When Pr$_{2}$Pt$_{2}$In (P4/mbm) is calculated with r2SCAN meta-GGA, the E$_{form}$ is -1.11 eV per atom. We ran r2SCAN meta-GGA on ordered Mg$_{0.4}$Cd$_{0.6}$Se (Cmc2$_{1}$) and found that its calculated electronic band gap is 1.96 eV. When Ba$_{3}$(BO$_{3}$)P (P6$_{3}$/mmc) is calculated with Boltzmann equation in r2SCAN, the off-diagonal fraction κ$_{OD}$/κ$_{L}$ at 300 K (BTE, r2SCAN) is 8.66 %, the anisotropy factor κ$_{lat}$(max)/κ$_{lat}$(min) at T = 300 K from the BTE with the r2SCAN meta-GGA is 1.20, the lowest principal lattice thermal conductivity at 300 K from the phonon Boltzmann equation with r2SCAN force constants is 1.53 W/m·K, the mean relative spectral width of the phonon modes at 300 K from Boltzmann transport theory at the r²SCAN level is 4.29 % and the lattice thermal conductivity (κ$_{xx}$ + κ$_{yy}$ + κ$_{zz}$)/3 at 300 K in r2SCAN is 1.73 W/m·K. When the (100) facet of NaSrBP$_{2}$O$_{8}$ (Cc) is calculated with r2SCAN meta-GGA, the specific surface energy is 0.63 J m⁻². When Ba$_{3}$TaSb$_{3}$O (Pnma) is calculated with r2SCAN+rVV10, the r2SCAN Boltzmann-transport lattice thermal conductivity κ$_{l}$ along the best-conducting direction at 300 K is 2.38 W/m·K. When Fe$_{4}$O$_{5}$ (Cmcm) is calculated with r2SCAN meta-GGA (remark: the magnetic order is undecided), the maximum magnetic moment on an individual atom is 3.68 μ_B, the saturation magnetization is 0.58 T, the magnitude of the spin polarisation P at the Fermi energy is 24 % and the energy of the lowest non-ferromagnetic order relative to the ferromagnetic state is -96 meV per magnetic atom. When SiTeS (C2/m) is calculated with r2SCAN+rVV10, the E$_{form}$ is -0.38 eV per atom. We ran r2SCAN meta-GGA on YNi$_{4}$In$_{6}$ (P-6m2) and found that its E$_{form}$ is -0.24 eV per atom.